{"compound": "lithium chromium oxide", "space_group": "I4_1/amd", "method": "r2SCAN", "shear modulus [GPa]": 124, "Young's modulus [GPa]": 296}
{"compound": "Cu2Gd", "space_group": "Imma", "method": "r²SCAN+rVV10", "shear modulus [GPa]": 22, "Young's modulus [GPa]": 61}